{"formula": "*CHNH → *HCN + *H on the Al/Ru-terminated RuAl(110) facet", "xc": "r²SCAN+rVV10//rev-vdW-DF2", "remark": "not checked against measurements; the slab's lower magnetic state isn't used", "reaction energy (each species adsorbed separately) [eV]": -0.47}
{"formula": "otherwise uncovered (2×1) Si(001) with SB steps in the rebonded configuration", "case": "reaction Br* + H* → HBr(g) (recombinative desorption) at the two atoms of the upper terrace's last dimer (Si-Br and Si-H), slab model with a 4.73 nm² lateral cell", "xc": "HSE06-D3(BJ)//r²SCAN+rVV10", "remark": "not checked against measurements; other bonds change too; the steps were kept buckled, though a level form with spins is lower in some methods", "reaction energy (to the separated products) [eV]": 2.89}